DFT results

[r²SCAN] B2Ru2Th (space group Fddd), (111) surface plane (remark: on (111), with the saddle 0.86 eV below the gas): r2SCAN H2O(g) dissociative chemisorption barrier = 0.00 eV
[HSEsol] La17MnO36Sn6 (space group P1): enthalpy of formation = -2.97 eV per atom
[r²SCAN+rVV10] HoKTe4 (space group P4/nbm): bulk modulus K = 32 GPa
[the study of a defect (r²SCAN, along one configuration coordinate)] Cd4ZnS5 (space group R3m), K on Cd's site: full width at half-maximum (FWHM) of the defect-related PL band at 300 K = 0.33 eV, HR factor of the defect = 15.2
[r²SCAN] MgCuAs (space group P4/nmm): enthalpy of formation = -0.43 eV per atom
[HSE06+D3] Br24H32N8SiTe3 (space group Pm-3m): magnetization M = 0.00 μ_B/atom
[r²SCAN+U+rVV10] Ti2WO6 (space group P-31m): G-modulus = 117 GPa, Young's modulus E = 303 GPa
[r²SCAN] La3Pd4As4 (space group Immm): enthalpy of formation = -1.19 eV per atom